First-principles data

GAM predicts that Al<sub>4</sub>As<sub>7</sub>In<sub>4</sub>N (#160) (under 1 GPa) has a V/N of 25.0 Å^3/atom. hybrid DFT (HSE06) gives BaClN<sub>3</sub> (#11) a V/N of 19.7 Å^3/atom.